Calculated properties

At the transition-state theory on RPBE//r2SCAN+rVV10 level, the reaction O-InMe2* + H2Se → O-InMe(SeH)* + CH4 (co-reactant's ligand exchange; following O-H* + InMe3 → O-InMe2* + CH4; the grafted In is bonded to one O and one OH of the surface) on α-cristobalite SiO2(101) slab with 4.9 single Si–OH groups per square nanometer of surface (lateral cell size 1.63 nm²) (remark: r2SCAN+rVV10 missed its lab check on barriers) shows a log10 of the barrier-crossing rate in s⁻¹ per vacant site from the gas phase at 100 °C and 1 Torr of -8.3, a log10 of the barrier-crossing rate in s⁻¹ per vacant site from the gas phase at 200 °C and 1 Torr of -6.1, a log10 of the barrier-crossing rate in s⁻¹ per vacant site from the gas phase at 300 °C and 1 Torr of -4.7 and a log10 of the barrier-crossing rate in s⁻¹ per vacant site from the gas phase at 400 °C and 1 Torr of -3.7.
At the rev-vdW-DF2//r2SCAN+rVV10 level, the reaction O-H* + Y(MeCp)3 → O-Y(MeCp)2* + MeCpH (first ligand exchange) on hydroxylated Al2O3(0001) of the α phase, with 15.3 bridging OH groups per nm² (lateral cell size 1.37 nm²) (remark: r2SCAN+rVV10 missed its lab check on barriers) shows an energy barrier relative to the adsorbed reactants of 1.22 eV, a barrier height measured from the separated reactants of 0.34 eV, a reverse barrier height measured from the adsorbed product state of 0.82 eV and an overall kinetic barrier (largest E_later − E_earlier over all pairs of states, counting desorption) of 1.22 eV.
According to binary-encounter-Bethe (BEB) theory on G0W0 levels//ωB97X-D3(BJ), gaseous BHMeCl (name: chloro(methyl)borane) (remark: not checked against measurements) has an incident electron energy at maximum ionization cross section of 70 eV.
At the HSE06 level, gallium incorporated on the silicon sublattice in 3C-SiC (3C polytype, charge 0, spin 1/2, about C3v symmetry, nucleus: Si with 4 C at 1.87 to 1.89 Å, 4.9 Å from the atom with the most spin, mean of 3 alike) (remark: the isotropic part lacks core polarization) shows a ²⁹Si HFC A_xx (principal value of smallest magnitude) of -0.59 MHz, a median-magnitude eigenvalue of A(²⁹Si) of 5.44 MHz and a largest-magnitude principal value of the ²⁹Si hyperfine tensor of 5.63 MHz.
According to PBEsol ΔSCF on r2SCAN+rVV10 geometries, an N atom (in CH5GaN; bonded to 2 H and Ga; accepting 2 H bonds from N) of the adsorbed product of the step N-GaMe2* + NH3 → N-GaMe(NH2)* + CH4 (earlier: GaMe3 binds at N-H and loses Me as CH4) on GaN(10-10), with one NH2 on each top Ga and one H on each top N (coverage 1.01 per nm²) (remark: not checked against measurements; the product may have lower forms) has a N 1s binding energy shift relative to N bonded to 3 H in gas-phase NH3 of -3.45 eV.
According to PBEsol ΔSCF on r2SCAN+rVV10 geometries, a C atom (in C2H6Al; bonded to 3 H and Al; C-Al 1.97 Å) of the adsorbed product of the step O-H* + AlMe3 → O-AlMe2* + CH4 on hydroxylated (001) surface of anatase TiO2 with 4.7 terminal OH groups per nm² (adsorbed at an areal density of 0.78/nm²) (remark: not checked against measurements; the real surface's full reconstruction is left out; the product may have lower forms) has a chemical shift of the carbon 1s binding energy relative to carbon bound to 3 H and Al in vapour-phase trimethylaluminium of -1.09 eV.
At the r2SCAN+rVV10//rev-vdW-DF2 level, Rh(acac)(CO)2* on Rh(111) with 15.9 Zn per nm² preadsorbed (1.57 nm² cell, acac: acetylacetonate) (remark: the same calculation in rev-vdW-DF2 missed its lab check on clean surfaces; the slab's lower magnetic state isn't used; it binds differently on the clean surface) shows a change in adsorption energy relative to the clean surface (positive = weaker binding) of 2.81 eV.
At the r2SCAN+rVV10 level, wurtzite ZnO co-doped with Li (8.33% of cation sites) and Y (8.33% of cation sites) (unstressed, disorder represented by a single Zn40Li4Y4O48 quasirandom cell) shows a mean Z* of O normal to the c axis of -2.09 e and a mean BEC of O along c of -2.14 e.
At the HSE06 level, an O vacancy near the interface of Al2O3 on cation-terminated In0.5Ga0.5As(001) (0.1 Å into the In0.5Ga0.5As from interface 1, its upper cation-terminated (001) face against Al2O3) (remark: one site in one model; shallow levels aren't counted) shows a thermodynamically stable charge state for all Fermi levels in the In0.5Ga0.5As gap of 0.00 e.
At the r2SCAN with semicore states level, an O atom (bonded to 1 In, 2 Ga and 1 Zn at 1.89 to 2.33 Å) in amorphous multicomponent oxide with In, Ga and Zn cations in a mole ratio of 2:3:1 (quenched structure 4, no defects) (remark: such values missed their lab check; a learned potential made the glass) shows an oxygen-17 quadrupolar coupling C_Q of -2.81 MHz.
At the rev-vdW-DF2 level, solid Mg4(OiPr)4(Me)4 (molecular crystal, space group P2/c, 2 formula units per primitive cell) (remark: this method missed its lab check on differences between like compounds; melting and decomposition are ignored; this method overstates metal-organics' vapor pressures, on average over tenfold; this functional's sublimation energies depend on the pseudopotentials) shows a log10 of the 25 °C saturation vapor pressure in Pa of -5.4, a log10 of the 125 °C saturation vapor pressure in Pa of 0.5, a log10 of the 175 °C saturation vapor pressure in Pa of 2.5, a log10 of the 225 °C saturation vapor pressure in Pa of 4.1 and a sublimation temperature at 1 Torr vapor pressure of 438 K.
At the r2SCAN with a full core hole level, an O atom (neighbours Ga at 1.87 Å (which has 4 O), Zn at 1.96 Å (4 O), Zn at 1.99 Å (4 O), Ga at 2.21 Å (5 O)) in amorphous ternary oxide containing gallium and zinc in a mole ratio of 1 to 5 (defect-free, melt-quenched sample 6, broadened by 1 eV, energy scale aligned to the experimental peak of ZnO) (remark: such values missed their lab check; a learned potential made the glass) shows an oxygen K-edge photoabsorption onset (defined by σ reaching 0.25 Mb) of 532.41 eV, an O K-edge XAS centroid (528–548 eV) of 538.60 eV, an oxygen K-edge absorption peak energy (1st of 3 peaks) of 535.7 eV, a photon energy of O K-edge absorption peak 2 of 3 of 540.7 eV and a photon energy at the 3rd of 3 O K-edge absorption maxima of 546.4 eV.
At the HSE06 level, O vacancy with 2 added H atoms near the amorphous HfO2/amorphous SiO2 interface (1.2 Å from interface 1 on the amorphous HfO2 side) (remark: one site in one model; a metastable level; the passivant doesn't stay bonded at the defect; this method missed its lab check) shows a (+4/+3) charge transition level above the VBM of amorphous HfO2 of 4.12 eV and a (+3/+2) charge transition level above the VBM of amorphous HfO2 of 1.55 eV.
According to HSE06, Pt on Si's site next to Se on Si's site in diamond cubic Si (space group Fd-3m) (charge 0, spin 1, about C3v symmetry) (remark: the ground state is unsure; sensitive to the k-mesh) has a spin population summed over all Pt atoms of 0.50 electrons, a spin population summed over all Se atoms of 0.04 electrons and a spin population summed over all Si atoms of 1.46 electrons.
According to HSE06 on r2SCAN geometries, an O atom (neighbours Zn at 1.94 Å (which has 3 O), Zn at 2.01 Å (4 O), In at 2.11 Å (5 O), In at 2.19 Å (6 O); 2.62 Å from the defect) at an O vacancy with one H 2.7 Å away (charge 0; as H on metal; the missing O was bonded to 2 In and 1 Zn; the metals nearest to the vacant site are In at 1.7 Å, Zn at 2.1 Å, In at 2.2 Å, In at 3.1 Å and Zn at 3.7 Å) in amorphous ternary oxide containing indium and zinc in a mole ratio of 1 to 1 (remark: not checked against measurements; a learned potential made the glass; this form is never the stable one in HSE06) has an isotropic hyperfine interaction constant of the ¹⁷O nucleus of -30.5 MHz, an oxygen-17 principal hyperfine parameter A of smallest magnitude of -23.1 MHz, an oxygen-17 principal hyperfine parameter A of intermediate magnitude of -23.5 MHz and a principal value of A(¹⁷O) with the largest magnitude of -45.0 MHz.
According to r2SCAN, an ordered alloy with carbon at a site fraction x = 1/16 on the germanium sublattice of Ge (space group Fd-3m, No. 227) (electrically neutral F-43m cell of Ge15C, tensile test along [111], fully relaxed apart from the imposed strain) has a separation of the germanium–carbon neighbours most extended by the load at 12.5% applied tensile strain of 2.943 Å, a separation of the germanium–carbon neighbours most extended by the load at 15% applied tensile strain of 3.313 Å, a separation of the germanium–carbon neighbours most extended by the load at 17.5% applied tensile strain of 3.625 Å and a separation of the germanium–carbon neighbours most extended by the load at 20% applied tensile strain of 3.899 Å.
According to r2SCAN on r2SCAN+rVV10 geometries, the reaction Ge-S + H2S → Ge-SH + H-S of one molecule with one Ge-S bond in non-crystalline GeS2 (single typical site: bond length 2.22 Å, Ge under attack with 4 S neighbors, departing S with 2 Ge neighbors and a bond angle of 106°) (remark: the same calculation in r2SCAN+rVV10 missed its lab check on reaction energies; a learned potential made the glass) has an E(product) − E(empty glass) − E(free molecule) of 0.48 eV.
According to B3LYP-D4/C-PCM, the aqueous cleavage of the Si-O bond of Si(OH)3-OAl(OH)3⁻ (a cluster model of a silicate of Al) by F⁻ (explicit solvation by 3 further H2O, 1 mol dm⁻³ etchant, by an associative mechanism) (remark: this method missed its lab check; continuum solvation is poor at so high a charge; the metal has fewer neighbors than in many solids, so may react far more easily than its film; the metal may hold too few waters; forms with a further bridge, which can be much lower, were left out) has a ΔG at 25 °C from the lower to the upper of the two points defining the ωB97M-V barrier of 100.0 kJ/mol.
According to r2SCAN, the recoil ejection of HfF from the surface of hydroxylated monoclinic HfO2(-111), with 2.3 terminal OH and 2.3 bridging OH per nm², then modified (OH replaced by F: 4.6 per nm²) (kick along the outward normal to the group HfF as a whole with ligands that it shared with its neighbours, which has 5 Hf-O, 1 Hf-F and 1 F-Hf bonds to the surface and whose Hf lies 1.19 Å below the highest atom, 1.31 nm² cell at 0 K) (remark: not checked against measurements) has a frozen-fragment dissociation energy for loss of neutral HfF of 22.21 eV.
According to optB86b-vdW on r2SCAN geometries, Pd impurity in OsAl (space group Pm-3m, No. 221) (chemical-potential range limited by precipitation of the pure elements or by vacancies forming spontaneously, without other compounds as competing phases) (remark: the same calculation in r2SCAN missed its lab check; this route is in doubt) has a Q (V_Os mechanism, equilibrium, Os-rich, from the most stable site) of 4.12 eV, an activation energy for Al-vacancy-mediated diffusion at equilibrium under Os-rich conditions, referenced to the most stable site of 8.08 eV, an activation energy for Os-vacancy-mediated diffusion at equilibrium under Al-rich conditions, referenced to the most stable site of 3.38 eV and a Q (V_Al mechanism, equilibrium, Al-rich, from the most stable site) of 10.29 eV.
At the PBEsol level, the Al solute atom at the (110) surface of W (space group Im-3m, No. 229) ((5 4 -1) vicinal without reconstruction, Al adatoms on 11.6 Å wide terraces separated by steps running along [1-11], Al–Al spacing 8.2 Å parallel to the steps) shows a height relative to the unrelaxed terrace of 1.88 Å and a shortest aluminum-tungsten distance of 2.56 Å.
According to DD-PBE0 on HSE06 geometries, Cl on O's site in cubic Y2O3 (space group Ia-3) (charge -1, spin 1, about C1 symmetry, nucleus: Y with 6 O at 2.23 to 2.38 Å, 3.47 Å from the atom with the most spin) has a Voronoi spin population of the atom of 0.116 electrons.
According to transition-state theory on RPBE with PBEsol's prefactor, a lone Co adatom at a square-microfaceted A step on Pt(111) (remark: the same calculation in r2SCAN+rVV10 missed its lab check on barriers) has a hopping rate per path along the step edge, at its foot, at 25 °C of 16 s⁻¹, a hopping rate per path along the step edge, at its foot, at 100 °C of 3500 s⁻¹, a hopping rate per path along the step edge, at its foot, at 250 °C of 1.6e+06 s⁻¹ and a hopping rate per path along the step edge, at its foot, at 400 °C of 4.7e+07 s⁻¹.
According to RPBE//rev-vdW-DF2, H2O(a) → OH(a) + H(a) on the Mo(110) surface with a preadsorbed chlorine density of 8.9 atoms/nm² (lateral cell area: 1.12 nm²) (remark: the barrier may be too high, as the path starts above the reactants' lowest state; the layer rearranges into a higher form than its reference, and a lower one may exist; it binds differently on the clean surface) has a change in transition-state energy from the clean surface, with both energies relative to the gas of 1.48 eV.